First-principles data

| crystal | system | theory | remark | result |
|---|---|---|---|---|
| amorphous In-Ga-Zn oxide (In:Ga:Zn = 3:1:1) | O atom (neighbours Ga at 1.84 Å (which has 4 O), Zn at 1.97 Å (4 O), In at 2.21 Å (6 O)), defect-free, quenched sample 3, 1 eV broadening, energy scale calibrated to ZnO's measured peak | r2SCAN with a full core hole | such values missed their lab check; a learned potential made the glass | onset of the O K-edge absorption (where the cross-section reaches 0.25 Mb) 531.90 eV; centroid of the O K-edge absorption (over 528 to 548 eV) 538.63 eV; peak energy of the O K-edge absorption (1st of 4 peaks) 533.8 eV; peak energy of the O K-edge absorption (2nd of 4 peaks) 536.7 eV; peak energy of the O K-edge absorption (3rd of 4 peaks) 538.2 eV; peak energy of the O K-edge absorption (4th of 4 peaks) 541.9 eV |
| atomic N adsorbed on Si-terminated HfSi(210) (axes b < c < a) | - | rev-vdW-DF2 | this method missed its lab check | formation energy (against NH3(g) and H2(g)) -0.50 eV |
| aluminum arsenide | Fe replacing Al (Fe_Al) | DFT (r2SCAN) | - | distance from the Fe atom to its nearest neighbour, As (charge 0) 2.44 Å; displacement of the Fe atom from the lattice site (charge 0) 0.02 Å; distance from the Fe atom to its nearest neighbour, As (charge -1) 2.44 Å; displacement of the Fe atom from the lattice site (charge -1) 0.03 Å |
| gaseous SiBr(NMe2)⁻ | doublet, anion of: bromo(dimethylamido)silicon | ωB97X-D3(BJ) | - | Hirshfeld charge on the Si atom -0.21 e; Hirshfeld charge on the Br atom -0.43 e; Hirshfeld charge on the dimethylamido ligand -0.36 e; Hirshfeld spin population on the Si atom 0.79; Hirshfeld spin population on the Br atom 0.07; Hirshfeld spin population on the dimethylamido ligand 0.14 |
| amorphous In-Ga oxide (In:Ga = 1:2) | Ga atom (bonded to 4 O; 3.37 Å from the defect) at an O vacancy (charge 0; the missing O was bonded to 2 In and 2 Ga; nearest metals Ga at 1.5 Å, In at 1.9 Å, In at 2.3 Å, Ga at 2.5 Å and Ga at 3.4 Å) | DFT (r2SCAN) | such values missed their lab check; a learned potential made the glass | quadrupole coupling C_Q of ⁷¹Ga -15.5 MHz; field-gradient asymmetry η 0.19 |
| amorphous InGaZnO4 | Ga atom (bonded to 4 O; 3.02 Å from the defect) at interstitial H (charge -1; as a hydroxyl; nearest metals Zn at 2.4 Å, Zn at 2.6 Å, In at 2.8 Å, In at 2.8 Å and In at 2.9 Å) | HSE06 on r2SCAN geometries | such values missed their lab check; a learned potential made the glass; it may ionize in a larger cell; metals trap two of the electrons, and in HSE06 such forms are almost never as stable as charge +1 | quadrupole coupling C_Q of ⁷¹Ga 18.7 MHz |
| HF adsorbed on fluorinated rutile SnO2(110), with 4.7 terminal F and 4.7 bridging F per nm² | coverage 0.78 per nm², intact | r2SCAN+rVV10 | not checked against measurements; depends on the slab's thickness | adsorption energy (negative if bound) -0.48 eV |
| (0001) face of beta-Si3N4 bearing 6.0 NH2 and 6.0 NH species per square nanometre | Ti atom (in C6H18N3Ti; bonded to 3 N, and to N of the surface) of the adsorbed product of the step N-H* + Ti(NMe2)4 → N-Ti(NMe2)3* + HNMe2, coverage 0.67 per nm² | r2SCAN ΔSCF on r2SCAN+rVV10 geometries | its lab check passed, but had no case like this; its calibration, in a metal, may not carry over; the product may have lower forms; less sure, as electrons probably drifted into a level that the hole pulls down; less sure for a transition metal in a compound | core-level Ti 2p3/2 binding energy (from the vacuum level of the adsorbate-free surface, calibrated to one measured line) 459.99 eV |
| interstitial oxygen in amorphous indium gallium oxide (In:Ga = 2:1) | at a site where it rests at charge 0 as a peroxide ion, with O bonded to In at 2.14 Å, In at 2.15 Å, and O bonded to In at 2.27 Å, In at 2.28 Å, In at 2.63 Å | HISS | a learned potential made the glass; not checked against measurements, and a related check on crystals missed; one site in one model; includes a lasting rearrangement of the glass | transition level below conduction band (0/-2) 0.88 eV; transition level above valence band (0/-2) 2.37 eV |
| gallium nitride | Fe replacing Ga (Fe_Ga), charge 0, spin 5/2, about C3v symmetry, nucleus: N with 3 Ga at 1.95 Å and 1 Fe at 1.97 Å, 1.97 Å from the atom with the most spin | DD-PBE0 on HSE06 geometries | - | isotropic ¹⁴N hyperfine coupling a 4.95 MHz; axial ¹⁴N hyperfine coupling b (A∥ = a + 2b) 0.97 MHz; quadrupole coupling eQVzz/h of ¹⁴N -0.74 MHz; net spin on the atom (in its Voronoi cell) 0.172 electrons |
| the gas-phase reaction AlI3 + H2S → AlI2(SH) + HI | - | r2SCAN-D4//PBE0-D3(BJ) | not checked against measurements; the saddle lies below the separated products; the barrier from the reactants' complex may be much higher | activation enthalpy at 298 K (one step, from separated reactants) 8.8 kJ/mol |
| ZnH⁻ + Cl dissociation channel of electron attachment to an isolated ZnHCl molecule | - | CCSD(T)//ωB97X-D3(BJ) | not checked against measurements | thermochemical threshold energy at 0 K 3.85 eV |
| *CH2CH → *C2H2 + *H on theta-CuAl2(001) (Al-terminated) | - | rev-vdW-DF2 | not checked against measurements | reaction energy (each species adsorbed separately) 0.85 eV |
| reaction C6H6* → cyclo[CCHCHCHCHCH]* + H* on Si-terminated tetragonal MoSi2(112) precovered with 16.9 Si per nm² | 1.24 nm² cell | rev-vdW-DF2 | not checked against measurements; the surface itself rearranges; the layer rearranges into a lower form than its reference; the layer has a lower arrangement that the search missed | reaction energy (each species adsorbed separately) -0.74 eV |
| hydrolytic cleavage of the silicon–oxygen bond of the SiO2 model compound SiF3-OSi(OH)3 facilitated by aqueous NH3 | 3 further explicit waters, etchant at 1 mol/L, associative path | ωB97M-V/C-PCM//B3LYP-D4 | this method missed its lab check | Gibbs energy of the reactant complex relative to the separated reactants (25 °C) 11.9 kJ/mol; Gibbs energy of the first transition state relative to the separated reactants (Si-O forms, 25 °C) 20.8 kJ/mol; Gibbs energy of the first intermediate relative to the separated reactants (adduct, 25 °C) 17.3 kJ/mol; Gibbs energy of the second transition state relative to the separated reactants (2 H transfers, 25 °C) 20.3 kJ/mol; Gibbs energy of the second intermediate relative to the separated reactants (adduct, 25 °C) -45.5 kJ/mol; Gibbs energy of the third transition state relative to the separated reactants (Si-O forms, 25 °C) -13.3 kJ/mol |
| Al-substituted rutile TiO2 (16-f.u. supercell, 2 Al_Ti, 1 oxygen vacancy) | lowest arrangement found, (100) film at +1% biaxial strain, space group P1 | DFT (PBEsol) | not checked against measurements; the rutile cell can't hold a distortion that may lower it | lowest zone-center optical phonon (47-atom cell, no LO-TO splitting) 77 cm-1; highest zone-center optical phonon (47-atom cell, no LO-TO splitting) 876 cm-1 |